{"formula": "a-InGaZnO (In:Ga:Zn = 1:3:6)", "case": "O atom (bonded to 4 Zn; 3.50 Å from the defect) at interstitial H (charge +1; as a hydroxyl; nearest metals Zn at 2.3 Å, Zn at 2.4 Å, Ga at 2.5 Å, Zn at 2.6 Å and Ga at 2.7 Å)", "xc": "LAK on r2SCAN geometries", "remark": "such values missed their lab check; a learned potential made the glass", "¹⁷O quadrupolar coupling constant C_Q [MHz]": -1.41}
{"formula": "amorphous gallium-zinc oxide (1:2 Ga:Zn)", "case": "O atom (bonded to 3 Zn; 3.74 Å from the defect) at interstitial H (charge -1; as a hydroxyl; nearest metals Ga at 2.4 Å, Zn at 2.4 Å, Zn at 2.5 Å, Zn at 2.6 Å and Zn at 2.7 Å)", "xc": "LAK on r2SCAN geometries", "remark": "such values missed their lab check; a learned potential made the glass; metals trap two of the electrons, and in HSE06 such forms are almost never as stable as charge +1", "¹⁷O quadrupolar coupling constant C_Q [MHz]": 4.21}
{"formula": "a-InGaZnO (In:Ga:Zn = 1:3:2)", "case": "O atom (bonded to 1 In and 2 Ga; 2.91 Å from the defect) at an O vacancy holding one H (charge +1; as H on metal; the missing O was bonded to 2 Ga and 1 Zn; nearest metals Ga at 1.8 Å, Ga at 1.9 Å, Zn at 2.2 Å, Ga at 2.9 Å and Zn at 3.4 Å)", "xc": "LAK on r2SCAN geometries", "remark": "such values missed their lab check; a learned potential made the glass", "¹⁷O quadrupolar coupling constant C_Q [MHz]": 4.29}
{"formula": "amorphous gallium-zinc oxide (1:1 Ga:Zn)", "case": "O atom (bonded to 3 Ga at 1.86 to 1.99 Å), defect-free, quenched sample 6", "xc": "r2SCAN with semicore states", "remark": "such values missed their lab check; a learned potential made the glass", "¹⁷O quadrupolar coupling constant C_Q [MHz]": 5.68}
{"formula": "amorphous gallium-zinc oxide (2:1 Ga:Zn)", "case": "O atom (bonded to 3 Ga at 1.83 to 1.96 Å), defect-free, quenched sample 7", "xc": "r2SCAN with semicore states", "remark": "such values missed their lab check; a learned potential made the glass", "¹⁷O quadrupolar coupling constant C_Q [MHz]": 3.94}
{"formula": "amorphous In-Ga-Zn oxide (In:Ga:Zn = 4:1:1)", "case": "O atom (bonded to 2 In and 1 Zn; to 3 In and 2 Zn without the defect; 3.03 Å from the defect) at an O vacancy (charge +2; the missing O was bonded to 2 In and 1 Zn; nearest metals In at 2.3 Å, Zn at 2.4 Å, In at 2.6 Å, Zn at 2.9 Å and In at 3.1 Å)", "xc": "LAK on r2SCAN geometries", "remark": "such values missed their lab check; a learned potential made the glass", "¹⁷O quadrupolar coupling constant C_Q [MHz]": -2.67}
{"formula": "a-InGaZnO (In:Ga:Zn = 1:4:1)", "case": "O atom (bonded to 2 Ga and 1 Zn; to 3 Ga and 1 Zn without the defect; 3.45 Å from the defect) at interstitial H (charge -1; as a hydroxyl; nearest metals Ga at 2.5 Å, Ga at 2.5 Å, Ga at 2.7 Å, Ga at 2.9 Å and Zn at 2.9 Å)", "xc": "LAK on r2SCAN geometries", "remark": "such values missed their lab check; a learned potential made the glass; metals trap two of the electrons, and in HSE06 such forms are almost never as stable as charge +1; includes a lasting rearrangement of the glass", "¹⁷O quadrupolar coupling constant C_Q [MHz]": 3.97}
{"formula": "a-InGaZnO (In:Ga:Zn = 3:2:1)", "case": "O atom (bonded to 1 In and 2 Ga; 3.09 Å from the defect) at an O vacancy holding one H (charge +1; as H on metal; the missing O was bonded to 2 In, 1 Ga and 1 Zn; nearest metals Ga at 1.8 Å, Zn at 2.1 Å, In at 2.2 Å, In at 2.5 Å and In at 3.4 Å)", "xc": "r2SCAN", "remark": "such values missed their lab check; a learned potential made the glass", "¹⁷O quadrupolar coupling constant C_Q [MHz]": 4.10, "asymmetry parameter of the nuclear quadrupole interaction": 0.83}
{"formula": "amorphous indium-zinc oxide (1:2 In:Zn)", "case": "O atom (bonded to 4 In at 2.09 to 2.31 Å), defect-free, quenched sample 6", "xc": "LAK on r2SCAN geometries", "remark": "such values missed their lab check; a learned potential made the glass", "¹⁷O quadrupolar coupling constant C_Q [MHz]": 1.92}
{"formula": "amorphous gallium-zinc oxide (1:5 Ga:Zn)", "case": "O atom (bonded to 4 Zn at 1.87 to 1.96 Å), defect-free, quenched sample 6", "xc": "LAK on r2SCAN geometries", "remark": "such values missed their lab check; a learned potential made the glass", "¹⁷O quadrupolar coupling constant C_Q [MHz]": -1.47}
{"formula": "amorphous InGaZnO4 (cooled at 3 K/ps)", "case": "O atom (bonded to 1 In, 1 Ga and 1 Zn; 2.47 Å from the defect) at interstitial H (charge -1; as H on metal; nearest metals Zn at 1.6 Å, Ga at 1.7 Å, Zn at 3.0 Å, Ga at 3.2 Å and In at 3.3 Å)", "xc": "r2SCAN", "remark": "such values missed their lab check; a learned potential made the glass; usually not the lowest form at this charge", "¹⁷O quadrupolar coupling constant C_Q [MHz]": 3.07, "asymmetry parameter of the nuclear quadrupole interaction": 0.84}
{"formula": "a-InGaZnO (In:Ga:Zn = 10:1:1)", "case": "O atom (bonded to 4 In; to 3 In without the defect; 3.78 Å from the defect) at interstitial H (charge +1; as a hydroxyl; nearest metals In at 2.6 Å, In at 2.6 Å, Zn at 2.7 Å, In at 2.8 Å and In at 3.3 Å)", "xc": "r2SCAN", "remark": "such values missed their lab check; a learned potential made the glass", "¹⁷O quadrupolar coupling constant C_Q [MHz]": 2.31, "asymmetry parameter of the nuclear quadrupole interaction": 0.56}
{"formula": "amorphous In-Ga oxide (In:Ga = 1:1)", "case": "O atom (bonded to 2 In and 2 Ga; 3.39 Å from the defect) at an O vacancy with one H 3.3 Å away (charge -1; as H on metal; the missing O was bonded to 1 In and 2 Ga; the metals nearest to the vacant site are In at 1.5 Å, Ga at 1.7 Å, Ga at 2.7 Å, Ga at 3.5 Å and In at 3.7 Å)", "xc": "HSE06 on r2SCAN geometries", "remark": "such values missed their lab check; a learned potential made the glass; metals trap two of the electrons, and in HSE06 such forms are almost never as stable as charge +1", "¹⁷O quadrupolar coupling constant C_Q [MHz]": 3.50}
{"formula": "amorphous indium-gallium oxide (1:2 In:Ga)", "case": "O atom (bonded to 3 Ga; 2.88 Å from the defect) at an O vacancy holding one H (charge +1; as H on metal; the missing O was bonded to 3 Ga; nearest metals Ga at 1.6 Å, Ga at 2.8 Å, Ga at 2.9 Å, In at 3.1 Å and Ga at 3.5 Å)", "xc": "LAK on r2SCAN geometries", "remark": "such values missed their lab check; a learned potential made the glass", "¹⁷O quadrupolar coupling constant C_Q [MHz]": 4.90}
{"formula": "amorphous Ga-Zn oxide (Ga:Zn = 5:1)", "case": "O atom (neighbours Ga at 1.81 Å (which has 4 O), Ga at 1.89 Å (5 O), Ga at 2.03 Å (5 O); 2.26 Å from the defect) at an O vacancy (charge +2; the missing O was bonded to 3 Ga; nearest metals Ga at 2.2 Å, Ga at 2.5 Å, Ga at 2.6 Å, Ga at 3.1 Å and Zn at 3.1 Å)", "xc": "LAK on r2SCAN geometries", "remark": "such values missed their lab check; a learned potential made the glass", "¹⁷O quadrupolar coupling constant C_Q [MHz]": 4.57, "asymmetry parameter of the nuclear quadrupole interaction": 0.63}
{"formula": "amorphous Ga2O3", "case": "O atom (bonded to 3 Ga; 3.46 Å from the defect) at interstitial H (charge -1; as H on metal; nearest metals Ga at 1.6 Å, Ga at 1.8 Å, Ga at 3.3 Å, Ga at 3.3 Å and Ga at 3.4 Å)", "xc": "HSE06 on r2SCAN geometries", "remark": "such values missed their lab check; a learned potential made the glass; usually not the lowest form at this charge", "¹⁷O quadrupolar coupling constant C_Q [MHz]": 5.82}
{"formula": "a-InGaZnO (In:Ga:Zn = 1:2:1)", "case": "O atom (bonded to 1 In, 1 Ga and 1 Zn; 2.66 Å from the defect) at interstitial H (charge -1; as H on metal; nearest metals In at 1.7 Å, Ga at 2.5 Å, Ga at 3.1 Å, Ga at 3.1 Å and In at 3.2 Å)", "xc": "r2SCAN", "remark": "such values missed their lab check; a learned potential made the glass; usually not the lowest form at this charge", "¹⁷O quadrupolar coupling constant C_Q [MHz]": 4.27, "asymmetry parameter of the nuclear quadrupole interaction": 0.59}
{"formula": "amorphous indium-zinc oxide (1:5 In:Zn)", "case": "O atom (bonded to 4 Zn; 2.82 Å from the defect) at an O vacancy holding two H (charge +2; as one H on metal and a hydroxyl; the missing O was bonded to 4 Zn; nearest metals Zn at 1.7 Å, Zn at 2.0 Å, Zn at 2.2 Å, Zn at 2.6 Å and In at 3.1 Å)", "xc": "r2SCAN", "remark": "such values missed their lab check; a learned potential made the glass; includes a lasting rearrangement of the glass", "¹⁷O quadrupolar coupling constant C_Q [MHz]": -2.56, "asymmetry parameter of the nuclear quadrupole interaction": 0.51}
{"formula": "amorphous In2O3", "case": "O atom (bonded to 4 In; 3.35 Å from the defect) at an O vacancy with one H 3.8 Å away (charge -1; as H on metal; the missing O was bonded to 3 In; the metals nearest to the vacant site are In at 1.8 Å, In at 1.9 Å, In at 2.2 Å, In at 3.5 Å and In at 3.5 Å)", "xc": "LAK on r2SCAN geometries", "remark": "such values missed their lab check; a learned potential made the glass; it may ionize in a larger cell; metals trap two of the electrons, and in HSE06 such forms are almost never as stable as charge +1", "¹⁷O quadrupolar coupling constant C_Q [MHz]": 2.03}
{"formula": "a-InGaZnO (In:Ga:Zn = 2:1:3)", "case": "O atom (bonded to 4 Zn; 2.93 Å from the defect) at interstitial H (charge -1; as H on metal; nearest metals Zn at 1.7 Å, Zn at 1.7 Å, Zn at 2.6 Å, Zn at 2.7 Å and Zn at 3.0 Å)", "xc": "r2SCAN", "remark": "such values missed their lab check; a learned potential made the glass; usually not the lowest form at this charge; includes a lasting rearrangement of the glass", "¹⁷O quadrupolar coupling constant C_Q [MHz]": 1.35, "asymmetry parameter of the nuclear quadrupole interaction": 0.86}
{"formula": "amorphous indium-gallium oxide (2:1 In:Ga)", "case": "O atom (bonded to 3 In; 3.51 Å from the defect) at an O vacancy with one H 4.4 Å away (charge +1; as H on metal; the missing O was bonded to 1 In and 2 Ga; the metals nearest to the vacant site are Ga at 2.1 Å, Ga at 2.5 Å, In at 2.7 Å, In at 3.1 Å and Ga at 3.2 Å)", "xc": "r2SCAN", "remark": "such values missed their lab check; a learned potential made the glass", "¹⁷O quadrupolar coupling constant C_Q [MHz]": 6.04, "asymmetry parameter of the nuclear quadrupole interaction": 0.61}
{"formula": "amorphous indium-gallium oxide (1:5 In:Ga)", "case": "O atom (bonded to 1 In and 2 Ga; 3.02 Å from the defect) at interstitial H (charge -1; as H on metal; nearest metals Ga at 1.5 Å, Ga at 2.7 Å, Ga at 2.8 Å, Ga at 2.9 Å and Ga at 3.1 Å)", "xc": "LAK on r2SCAN geometries", "remark": "such values missed their lab check; a learned potential made the glass; usually not the lowest form at this charge", "¹⁷O quadrupolar coupling constant C_Q [MHz]": 5.81}
{"formula": "amorphous indium-gallium oxide (3:1 In:Ga)", "case": "O atom (bonded to 3 In and 1 Ga at 1.94 to 2.22 Å), defect-free, quenched sample 5", "xc": "r2SCAN with semicore states", "remark": "such values missed their lab check; a learned potential made the glass", "¹⁷O quadrupolar coupling constant C_Q [MHz]": -1.53}
{"formula": "a-InGaZnO (In:Ga:Zn = 1:1:2)", "case": "O atom (bonded to 1 Ga and 2 Zn; 2.91 Å from the defect) at two interstitial H from a split H2 (charge 0; as one H on metal and a hydroxyl; the metals nearest to either H are Zn at 1.6 Å, Zn at 2.5 Å, In at 2.6 Å, In at 2.6 Å and In at 2.8 Å)", "xc": "LAK on r2SCAN geometries", "remark": "such values missed their lab check; a learned potential made the glass", "¹⁷O quadrupolar coupling constant C_Q [MHz]": 5.10}
{"formula": "amorphous In-Zn oxide (In:Zn = 5:1)", "case": "O atom (bonded to 2 In and 1 Zn at 1.93 to 2.13 Å), defect-free, quenched sample 5", "xc": "r2SCAN with semicore states", "remark": "such values missed their lab check; a learned potential made the glass", "¹⁷O quadrupolar coupling constant C_Q [MHz]": 5.17}
{"formula": "amorphous In-Ga-Zn oxide (In:Ga:Zn = 3:1:1)", "case": "O atom (bonded to 2 In and 2 Zn; 3.38 Å from the defect) at an O vacancy with one H 3.9 Å away (charge -1; as H on metal; the missing O was bonded to 2 In and 1 Zn; the metals nearest to the vacant site are Ga at 1.1 Å, Zn at 1.8 Å, Zn at 2.0 Å, In at 3.3 Å and Zn at 3.4 Å)", "xc": "LAK on r2SCAN geometries", "remark": "such values missed their lab check; a learned potential made the glass; it may ionize in a larger cell; metals trap two of the electrons, and in HSE06 such forms are almost never as stable as charge +1", "¹⁷O quadrupolar coupling constant C_Q [MHz]": 2.38}
{"formula": "amorphous indium-zinc oxide (1:3 In:Zn)", "case": "O atom (neighbours Zn at 1.92 Å (which has 4 O), Zn at 1.93 Å (4 O), Zn at 1.96 Å (3 O), Zn at 1.97 Å (4 O); 2.51 Å from the defect) at an O vacancy holding two H (charge 0; as two H on metals; the missing O was bonded to 1 In and 3 Zn; nearest metals In at 2.0 Å, Zn at 2.1 Å, Zn at 2.1 Å, Zn at 2.3 Å and In at 3.3 Å)", "xc": "r2SCAN", "remark": "such values missed their lab check; a learned potential made the glass", "¹⁷O quadrupolar coupling constant C_Q [MHz]": -0.94, "asymmetry parameter of the nuclear quadrupole interaction": 0.38}
{"formula": "a-InGaZnO (In:Ga:Zn = 4:2:3)", "case": "O atom (neighbours Zn at 1.96 Å (which has 3 O), Zn at 2.00 Å (4 O), In at 2.16 Å (5 O), In at 2.20 Å (4 O); 2.58 Å from the defect) at an O vacancy (charge 0; the missing O was bonded to 2 In and 1 Zn; nearest metals In at 1.8 Å, Zn at 2.0 Å, In at 2.1 Å, In at 3.5 Å and Ga at 3.5 Å)", "xc": "r2SCAN", "remark": "such values missed their lab check; a learned potential made the glass", "¹⁷O quadrupolar coupling constant C_Q [MHz]": -2.24, "asymmetry parameter of the nuclear quadrupole interaction": 0.71}
{"formula": "a-InGaZnO (In:Ga:Zn = 2:3:1)", "case": "O atom (bonded to 3 In; 3.58 Å from the defect) at an O vacancy holding one H (charge -1; as H on metal; the missing O was bonded to 2 In and 1 Ga; nearest metals In at 1.6 Å, Ga at 2.4 Å, In at 2.4 Å, Ga at 2.8 Å and Zn at 3.1 Å)", "xc": "r2SCAN", "remark": "such values missed their lab check; a learned potential made the glass; metals trap two of the electrons, and in HSE06 such forms are almost never as stable as charge +1", "¹⁷O quadrupolar coupling constant C_Q [MHz]": 5.76, "asymmetry parameter of the nuclear quadrupole interaction": 0.26}